Simulation summary

| Formula | Symmetry | System | Method | Result |
|---|---|---|---|---|
| Mg2Sc6O | Fm-3m | -3.6% biaxial strain in the (001) plane, other dimensions held | HSE06 | computed band gap 0.00 eV |
| KNiO6I | P312 | +1.2% uniaxial strain along [0001] | vdW-DF-C09 | harmonic mean of the directional hole effective masses 4.088 m_e; E(ε) − E(0) 0.305 meV/atom; axial stress under uniaxial loading (tensile positive) 0.554 GPa |